InBr3 (C2/m), sheet, 2 layers; PBE+D3(BJ); nearest-neighbor distance averaged over all atoms: 2.710 Å; z_max − z_min of the atomic positions: 9.519 Å; mean layer spacing: 6.379 Å
bronze-phase TiO₂, (100) surface, film thickness 11.8 Å; DFT (PBE); nearest-neighbor distance averaged over all atoms: 1.850 Å; film thickness (nucleus to nucleus): 10.17 Å; closest atom–atom distance: 1.732 Å